Mn$_7$Ru [No. 139]; DFT-PBEsol; net magnetization 0.12 μB/atom